First-principles data

Q: What does DFT (PBEsol) give for Mg diffusion along the Σ9 (221)[1-10] STGB in fcc Al (remark: the same calculation in r2SCAN missed its lab check)?
A: The E<sub>segr</sub> vs the solute in its ground-state site in bulk Al (<0 = bound) is -0.15 eV.